Computed values

GFN1-xTB (tight binding) gives tetragonal PbGe7 (space group P-4m2) a volume of 26.2 Å3/atom. PBEsol+SOC predicts that tetragonal AlNb2 (space group I4/mmm) has a volume of 17.0 Å3/atom. r2SCAN predicts that BaLaTe2 (space group R-3m) (+1% biaxial strain in the (0001) plane) has a lowest optical phonon frequency at Γ (imaginary shown as negative) of 82.45 cm-1. GW (G₀W₀@HSE06) gives tetragonal KRbS (space group P4_2/mmc) a calculated energy gap of 3.90 eV.